1. vacant O site near the interface of orthorhombic-phase Hf0.5Zr0.5O2(100) on amorphous Al2O3, depth 5.9 Å into o-Hf0.5Zr0.5O2 measured from interface 1, 1 Hf + 2 Zr coordination: r²SCAN (remark: one site in one model; the same calculation in HSE06 missed its lab check) transition level above valence band of orthorhombic Hf0.5Zr0.5O2 (0/-2) 4.22 eV